CoCaS$_{2}$O$_{8}$ in C2/m, -1% [100] uniaxial strain | MACE-MPA-0 (machine-learned potential) | E$_{strained}$ − E$_{unstrained}$ 0.292 meV/atom | uniaxial tensile stress (negative in compression) -0.709 GPa
hexagonal La$_{2}$O$_{3}$ in P-3m1, [0001]–[1-100] shear strain: +1.2% | DFT-PBEsol | E$_{strained}$ − E$_{unstrained}$ 0.460 meV/atom | shear stress τ 0.789 GPa
AgLi$_{2}$AsSeS$_{3}$ in Cm, +2.4% (100) biaxial strain, out-of-plane dimension fixed | DFT (r2SCAN) | E$_{strained}$ − E$_{unstrained}$ 6.374 meV/atom | half-trace of the in-plane stress tensor (compression negative) 1.958 GPa
Al$_{2}$Ag$_{3}$Sr in P6/mmm, -3% [0001] uniaxial strain | DFT-PBEsol (remark: doubtful) | E$_{strained}$ − E$_{unstrained}$ 5.068 meV/atom
Nb6AlGaC2 in Amm2, +3% biaxial strain in the (010) plane, other dimensions held | PET-OMat-S (machine-learned potential) | E$_{strained}$ − E$_{unstrained}$ 29.78 meV/atom | half-trace of the in-plane stress tensor (compression negative) 9.778 GPa
Bi$_{4}$CuPd$_{3}$Sr$_{2}$ in P-4m2, -1.6% [100] uniaxial strain | hybrid DFT (HSE06) (remark: doubtful) | E$_{strained}$ − E$_{unstrained}$ 0.116 meV/atom
Al$_{3}$GaAsSb$_{3}$ in P3m1, +2% (10-10) biaxial strain, out-of-plane dimension fixed | PET-OMAD-S (machine-learned potential) | E$_{strained}$ − E$_{unstrained}$ 8.534 meV/atom | half-trace of the in-plane stress tensor (compression negative) 2.362 GPa
HfAg$_{3}$NaTe$_{4}$ in P-43m, +0.8% [001] uniaxial strain | SevenNet-0 (machine-learned potential) | E$_{strained}$ − E$_{unstrained}$ 0.107 meV/atom | uniaxial tensile stress (negative in compression) 0.134 GPa
Ag2CdGeTe4 in I-42m, -3% uniaxial strain along [100] | DFT-PBEsol | E$_{strained}$ − E$_{unstrained}$ 2.067 meV/atom | uniaxial tensile stress (negative in compression) -0.694 GPa
U$_{2}$KTe$_{6}$ in Immm, +0.75% [001] uniaxial strain | SevenNet-l3i5 (machine-learned potential) | E$_{strained}$ − E$_{unstrained}$ 0.138 meV/atom | uniaxial tensile stress (negative in compression) 0.164 GPa
Cu$_{4}$Sb$_{4}$Se$_{3}$STe$_{4}$ in Pm, (001) plane strained biaxially by -1% | MACE-MPA-0+D3(BJ) (machine-learned potential) | E$_{strained}$ − E$_{unstrained}$ 1.076 meV/atom | half-trace of the in-plane stress tensor (compression negative) -0.706 GPa
TaLaMg$_{2}$O$_{6}$ in R-3, +3% axial strain along [11-20] at fixed cross-section | N12 | E$_{strained}$ − E$_{unstrained}$ 8.962 meV/atom | uniaxial tensile stress (negative in compression) 7.919 GPa
ZnAg$_{2}$SiSSe$_{3}$ in Cm, (001) plane strained biaxially by -1.2% | DFT-PBEsol | E$_{strained}$ − E$_{unstrained}$ 1.831 meV/atom | half-trace of the in-plane stress tensor (compression negative) -1.016 GPa
ordered GaSe$_{0.625}$S$_{0.375}$ in P3m1, (0001) plane strained biaxially by +2% | r2SCAN+D3(BJ) | E$_{strained}$ − E$_{unstrained}$ 7.258 meV/atom | half-trace of the in-plane stress tensor (compression negative) 2.430 GPa
β-NbBiO$_{4}$, +1% (010) biaxial strain, out-of-plane dimension fixed | PET-OMat-S (machine-learned potential) | E$_{strained}$ − E$_{unstrained}$ 1.528 meV/atom | half-trace of the in-plane stress tensor (compression negative) 1.691 GPa
Mg$_{3}$BN$_{3}$ in P4/mmm, (100) plane strained biaxially by +1.5% | DFT-PBEsol | E$_{strained}$ − E$_{unstrained}$ 4.471 meV/atom | half-trace of the in-plane stress tensor (compression negative) 4.546 GPa
Sn$_{2}$Ir in Fm-3m, (001) plane strained biaxially by +1.6% | PET-MAD-S 1.6 (machine-learned potential) | E$_{strained}$ − E$_{unstrained}$ 5.020 meV/atom | half-trace of the in-plane stress tensor (compression negative) 2.338 GPa
CuCsAs in C2/m, (100) plane strained biaxially by -1.5% | PET-OMAD-S (machine-learned potential) | E$_{strained}$ − E$_{unstrained}$ 2.405 meV/atom | half-trace of the in-plane stress tensor (compression negative) -0.885 GPa
Zr$_{2}$Te in Cmcm, (010) plane strained biaxially by -3% | MACE-MPA-0 (machine-learned potential) | E$_{strained}$ − E$_{unstrained}$ 21.97 meV/atom | half-trace of the in-plane stress tensor (compression negative) -5.655 GPa
Ge$_{2}$Sb$_{4}$SeTe$_{7}$ in Pm, [010]–[001] shear strain: +1.12% | r2SCAN+rVV10 | E$_{strained}$ − E$_{unstrained}$ 0.213 meV/atom | shear stress τ 0.195 GPa
Cd2Sn2PSb3 in C2, -2.4% biaxial strain in the (001) plane | DFT-PBEsol | E$_{strained}$ − E$_{unstrained}$ 8.652 meV/atom | half-trace of the in-plane stress tensor (compression negative) -1.774 GPa
NaCl in R3m, +3% biaxial strain in the (11-20) plane | DFT (r2SCAN) | E$_{strained}$ − E$_{unstrained}$ 2.388 meV/atom | half-trace of the in-plane stress tensor (compression negative) 0.564 GPa
Cu$_{3}$NiCo in Imm2, [001]–[010] shear strain: +1.8% | EAM (force field) | E$_{strained}$ − E$_{unstrained}$ 1.115 meV/atom | shear stress τ 1.727 GPa
Ca3SiO in Imma, +0.5% uniaxial strain along [010] | SOGGA | E$_{strained}$ − E$_{unstrained}$ 0.151 meV/atom | uniaxial tensile stress (negative in compression) 0.589 GPa